Simulation summary

formula & space group & case & method & remark & result & experimental value \\
\hline
Tl2VCS & P-6m2 & - & MS2 & - & DOS within ~0.4 eV of E$_{F}$ 0.182 states/eV per atom; spin polarization near E$_{F}$ 19.13 %; maximum spin magnetic moment on a single atom 1.333 Bohr magnetons & - \\
Cu2Sb-type manganese aluminum germanide & - & neutral Ge-site vacancy, calculated in a cell of 24 atoms & LDA & - & DOS within ~0.4 eV of E$_{F}$ 0.596 states/eV per atom; spin polarization near E$_{F}$ -32.57 %; net spin magnetization integrated over the cell 15.07 Bohr magnetons; maximum spin magnetic moment on a single atom 1.878 Bohr magnetons & - \\
Ca$_{3}$Al$_{2}$Ge$_{2}$ & Immm & neutral Ge self-interstitial, calculated in a cell of 35 atoms & GGA-PBE & - & DOS within ~0.4 eV of E$_{F}$ 0.336 states/eV per atom & - \\
Ta & Im-3m & Nb substituting for Ta, 1 in 32 & rVV10 & - & DOS within ~0.4 eV of E$_{F}$ 1.241 states/eV per atom & - \\
ordered In$_{0.5}$Ga$_{0.5}$Te & Pm & - & r²SCAN & - & DOS within ~0.4 eV of E$_{F}$ 0.393 states/eV per atom & - \\
Be$_{12}$Pt & I4/mmm & - & r²SCAN & - & DOS within ~0.4 eV of E$_{F}$ 0.142 states/eV per atom & - \\
HfTiN2 & P4/mmm & Nb substituting for Hf, 1 in 8 & r²SCAN & - & DOS within ~0.4 eV of E$_{F}$ 0.385 states/eV per atom & - \\
TiZr3SSe7 & P3m1 & neutral Zr vacancy (site 2 of 3), 36-atom cell & LDA & - & DOS within ~0.4 eV of E$_{F}$ 0.456 states/eV per atom & - \\
ordered Ta$_{0.5}$Nb$_{0.5}$As$_{0.5}$P$_{0.5}$ & Imm2 & neutral P-site vacancy, calculated in a cell of 36 atoms & GGA-PBEsol & - & DOS within ~0.4 eV of E$_{F}$ 0.319 states/eV per atom & - \\
LaYSi & I4/mmm & - & GGA-PBEsol & - & DOS within ~0.4 eV of E$_{F}$ 1.078 states/eV per atom & - \\
rock-salt MnO & Fm-3m & - & GGA-PBE & not the ground state & DOS within ~0.4 eV of E$_{F}$ 0.439 states/eV per atom; spin polarization near E$_{F}$ 29.44 %; maximum spin magnetic moment on a single atom 4.314 Bohr magnetons & ordered moment 5 μB (for Mn, neutron diffraction) \\
HfNi$_{2}$Si$_{2}$ & I4/mmm & Zr substituting for Hf, sublattice concentration 1/5 & LDA & - & DOS within ~0.4 eV of E$_{F}$ 0.549 states/eV per atom & - \\
VSiC$_{2}$ & P3m1 & Ga substituting for Si, sublattice concentration 1/9 & LDA & - & DOS within ~0.4 eV of E$_{F}$ 0.537 states/eV per atom; spin polarization near E$_{F}$ 16.07 %; maximum spin magnetic moment on a single atom 0.577 Bohr magnetons & - \\
Ba3Al2Si2 & Immm & neutral Si vacancy, 35-atom cell & GGA-PBE & - & DOS within ~0.4 eV of E$_{F}$ 0.601 states/eV per atom & - \\
germanium (Ge) & Ia$\bar{3}$ & substitutional Al dopant, sublattice concentration 1/32 & GFN1-xTB (tight binding) & - & DOS within ~0.4 eV of E$_{F}$ 0.226 states/eV per atom & - \\
ordered Hf$_{0.25}$Zr$_{0.25}$Ti$_{0.5}$N & Cmmm & W substituting for Hf, sublattice concentration 1/4 & GGA-PBE & - & DOS within ~0.4 eV of E$_{F}$ 0.434 states/eV per atom & - \\
LaY$_{3}$Al$_{8}$ & P$\bar{4}$m2 & neutral La-on-Y antisite (next to 12 Al and 4 Y), calculated in a cell of 24 atoms & GGA-PBE & - & DOS within ~0.4 eV of E$_{F}$ 0.536 states/eV per atom & - \\
Rh2Bi & Fm-3m & Al substituting for Bi, 1 in 8 & GGA-PBEsol & - & DOS within ~0.4 eV of E$_{F}$ 0.698 states/eV per atom & - \\
TaVS$_{4}$ & P$\bar{6}$m2 & - & PBE+D3(BJ) & - & DOS within ~0.4 eV of E$_{F}$ 0.529 states/eV per atom; spin polarization near E$_{F}$ -14.06 %; maximum spin magnetic moment on a single atom 0.814 Bohr magnetons & - \\
Ta$_{2}$CN & Pmma & H substituting for N, sublattice concentration 1/8 & GGA-PBE & - & DOS within ~0.4 eV of E$_{F}$ 0.473 states/eV per atom & - \\
Co$_{2}$Al$_{3}$ & C2/m & Fe substituting for Co, 8.33% Fe-doped & GGA-PBEsol & - & DOS within ~0.4 eV of E$_{F}$ 0.560 states/eV per atom & - \\
In$_{2}$CO & R3m & - & GGA-PBE & - & DOS within ~0.4 eV of E$_{F}$ 0.187 states/eV per atom & - \\
TaSi$_{4}$C$_{5}$ & P3m1 & As substituting for C (site 5 of 5), sublattice concentration 1/20 & GFN1-xTB (tight binding) & - & DOS within ~0.4 eV of E$_{F}$ 0.233 states/eV per atom & - \\
ordered Hf$_{0.5}$Zr$_{0.25}$Ti$_{0.25}$Si & Pm & Y substituting for Hf (site 2 of 2), doped with 25% yttrium, biaxially strained by +4.5% in the ordered crystal's own (001) plane & GGA-PBEsol & - & DOS within ~0.4 eV of E$_{F}$ 0.375 states/eV per atom & - \\